Task: estimate the r2SCAN meta-GGA result for In2W3O12 (indium tungstate) (space group Pbcn, No. 60).
Answer: formation energy from the elements -2.17 eV/atom

Task: estimate the r2SCAN meta-GGA result for LaNi2P2 (space group P4/nmm, No. 129).
Answer: magnetic moment 0.00 Bohr magnetons per atom

Q: What does r2SCAN meta-GGA give for TiCo6Ni (space group Fm-3m, No. 225)?
A: The ρ_calc is 8.49 g/cc, the decomposition energy (negative if stable) is 121 meV/atom, the cohesion energy is 4.74 eV/atom and the total DOS at the Fermi energy is 0.68 per eV per atom.

Task: estimate the r2SCAN meta-GGA result for a Pu3Al(211) slab (space group Pm-3m, No. 221).
Answer: surface energy 1.29 J/m^2

Task: estimate the phonons at Γ and the response to a field (r2SCAN+rVV10) result for CsSnSe3 (space group P-1, No. 2).
Answer: static relative permittivity supplied to AMSET 10.1 and effective POP energy 15 meV

Task: estimate the HSE06, with r2SCAN's spin-orbit correction result for Sr3Ga3N5 (space group P-1) (wavelength: 470, thickness: 400, diameter: 20, bias: 0.8, gap: HSE06, bands: semilocal).
Answer: calculated band gap energy E_g of the photodiode material 2.56 eV

Q: What does derived from AMSET without the carriers' screening of phonons (r2SCAN's bands fitted to HSE06's, with spin-orbit coupling), and from the phonons' Boltzmann equation (r2SCAN+rVV10) give for YNiSb (space group F-43m)?
A: The figure of merit zT at 600 K and optimal electron doping, with κ_l scaled from its 300 K value is 0.997.

Q: What does Boltzmann equation in PET-OMat, on a structure that the potential relaxed and DFT didn't give for CsTbBeSe3 (space group Cmcm, No. 63) (temperature: 300)?
A: The mean LTC at room temperature (phonon Boltzmann equation, machine-learned force field) is 0.81 W/(m K), the maximum directional lattice thermal conductivity κ_lat at room temperature (BTE with MLIP force constants) is 1.20 W/(m K), the lowest principal lattice thermal conductivity (LTC) at room temperature from a phonon BTE calculation with a machine learning potential (MLP) is 0.39 W/(m K), the ratio of κ_L along the most conductive direction to that along the least conductive at room temperature (Boltzmann transport, ML interatomic potential) is 3.10, the κ_L,avg (300 K, isotopically pure, BTE, MLIP) is 0.82 W/(m K) and the MLIP-BTE average phonon linewidth normalized by frequency at room temperature is 7.80 %.

Task: estimate the r2SCAN, from the optical spectrum result for Ta5S2 (space group I4/mmm, No. 139).
Answer: free-carrier plasma energy 3.82 eV

Q: What does AMSET (r2SCAN's bands fitted to HSE06's, without spin-orbit coupling) give for AgHg2AlTe4 (space group I-42m, No. 121) (temperature: 300, bands: hse06, carriers: electrons, doping: 19)?
A: The S (AMSET, n_e = 10¹⁹ cm⁻³, T = 300 K) is -59 uV/K, the peak n-type thermoelectric power factor S²σ at room temperature from AMSET is 6.3 μW/(cm K²), the AMSET power factor at room temperature and optimal electron doping along the most favourable axis is 6.6 μW/(cm K²), the n-type power factor anisotropy at room temperature (AMSET, best-axis peak over worst-axis value at the same doping) is 1.1 and the ZT at optimal n-type doping (T = 300 K, assumed κ_L) is 0.16.

Task: estimate the r2SCAN meta-GGA result for Nb6RhAu (space group Pm-3, No. 200).
Answer: bulk modulus B 203 GPa

Task: estimate the DFT (PBEsol) result for Sc5Se4S (space group I4/m, No. 87).
Answer: modulus of rigidity (G) 46 GPa and E 118 GPa

Task: estimate the r2SCAN+rVV10 result for MgIr2 (space group Cmcm, No. 63).
Answer: intraband plasma frequency for a-axis polarisation 4.19 eV, intraband plasma frequency for b-axis polarisation 2.80 eV, ω_p (E ∥ c) 4.11 eV and free-carrier plasma frequency along the direction where it is highest 4.19 eV

Task: estimate the r2SCAN+rVV10 result for Sb3Se4 (space group C2/m, No. 12).
Answer: atomic volume 27.6 Å^3/atom

Task: estimate the HSE06 hybrid DFT result for AgMg2AlS4 (space group I-42m).
Answer: calculated E_gap 3.55 eV

Task: estimate the r2SCAN meta-GGA result for Sc8O3N2 (space group R-3m, No. 166) (no spin).
Answer: formation energy from the elements -2.11 eV/atom